DFT-r2SCAN gives a vacancy of N in h-BN [P63/mmc] (net spin 0 μB at charge +1 and 1 μB at charge 0) (remark: such values missed their lab check) a reorganisation energy λ for q = +1, starting at the q = 0 equilibrium geometry of 0.88 eV, a HR factor, q = +1, starting at the q = 0 geometry of 18, a ħω_eff, charge state q = +1, along the +1/0 configuration coordinate of 44 meV, a reorganisation energy λ for q = 0, starting at the q = +1 equilibrium geometry of 0.56 eV, a HR factor, q = 0, starting at the q = +1 geometry of 12 and a ħω_eff, charge state q = 0, along the +1/0 configuration coordinate of 40 meV.

DFT-r2SCAN predicts that a nearest-neighbor Mg_Si–Va_O pair in alpha-quartz SiO2 [P3221, #154] (total magnetic moment 1 μB for q = +1 and 0 μB for q = 0) (remark: such values missed their lab check) has a reorganisation energy λ for q = +1, starting at the q = 0 equilibrium geometry of 0.67 eV, a HR factor, q = +1, starting at the q = 0 geometry of 14, a ħω_eff, charge state q = +1, along the +1/0 configuration coordinate of 30 meV, a reorganisation energy λ for q = 0, starting at the q = +1 equilibrium geometry of 0.75 eV, a HR factor, q = 0, starting at the q = +1 geometry of 16 and a ħω_eff, charge state q = 0, along the +1/0 configuration coordinate of 32 meV.

DFT-r2SCAN predicts that the point defect N_C in diamond (C) (total magnetic moment 0 μB for q = +1 and 1 μB for q = 0) (remark: such values missed their lab check) has a reorganisation energy λ for q = +1, starting at the q = 0 equilibrium geometry of 1.22 eV, a HR factor, q = +1, starting at the q = 0 geometry of 13, a ħω_eff, charge state q = +1, along the +1/0 configuration coordinate of 96 meV, a reorganisation energy λ for q = 0, starting at the q = +1 equilibrium geometry of 1.11 eV, a HR factor, q = 0, starting at the q = +1 geometry of 13 and a ħω_eff, charge state q = 0, along the +1/0 configuration coordinate of 87 meV.

DD-r2SCAN gives Si on C's site next to interstitial F in 4H-SiC [P63mc] (on the quasi-cubic site of C, net spin 1 μB at charge +2 and 0 μB at charge +1, in a metastable form at charge +1) (remark: one charge is never the lowest (negative U); such values missed their lab check) a reorganisation energy λ for q = +2, starting at the q = +1 equilibrium geometry of 0.57 eV, a HR factor, q = +2, starting at the q = +1 geometry of 15, a ħω_eff, charge state q = +2, along the +2/+1 configuration coordinate of 34 meV, a reorganisation energy λ for q = +1, starting at the q = +2 equilibrium geometry of 0.86 eV, a HR factor, q = +1, starting at the q = +2 geometry of 18 and a ħω_eff, charge state q = +1, along the +2/+1 configuration coordinate of 46 meV.

HISS predicts that the point defect As_O in monoclinic ZrO2 (O site, CN = 4 (Zr), d_avg = 2.21 Å, M = 0 μB (q = +3), 1 μB (q = +2), metastable at q = +2) (remark: it has rearranged away from the named sites; one charge is never the lowest (negative U); from an extrapolated curve; such values missed their lab check) has a reorganisation energy λ for q = +2, starting at the q = +3 equilibrium geometry of 0.87 eV and a HR factor, q = +2, starting at the q = +3 geometry of 18.

HISS predicts that a nearest-neighbor W_Hf–H_i pair in ordered Hf0.5Zr0.5O2 [Pc, #7] (total magnetic moment 2 μB for q = +1 and 1 μB for q = 0, metastable configuration at q = +1) (remark: a lower electronic state was found; such values missed their lab check) has a reorganisation energy λ for q = +1, starting at the q = 0 equilibrium geometry of 3.64 eV and a reorganisation energy λ for q = 0, starting at the q = +1 equilibrium geometry of 2.14 eV.

DFT-HSE06 gives a nearest-neighbor Si_Hf–Va_O pair in monoclinic HfO2 (at the O site with 3 Hf neighbors (average distance 2.08 Å), spin moment 1 μB in the -1 charge state and 0 μB in the -2 charge state) (remark: such values missed their lab check) a reorganisation energy λ for q = -1, starting at the q = -2 equilibrium geometry of 0.82 eV, a HR factor, q = -1, starting at the q = -2 geometry of 23, a ħω_eff, charge state q = -1, along the -1/-2 configuration coordinate of 27 meV, a reorganisation energy λ for q = -2, starting at the q = -1 equilibrium geometry of 0.74 eV, a HR factor, q = -2, starting at the q = -1 geometry of 21 and a ħω_eff, charge state q = -2, along the -1/-2 configuration coordinate of 26 meV.

DFT-r2SCAN gives the point defect Co_La in hexagonal La2O3 (total magnetic moment 2 μB for q = -2 and 1 μB for q = -3) (remark: it has rearranged away from the named sites; from an extrapolated curve; such values missed their lab check) a reorganisation energy λ for q = -3, starting at the q = -2 equilibrium geometry of 0.91 eV and a HR factor, q = -3, starting at the q = -2 geometry of 29.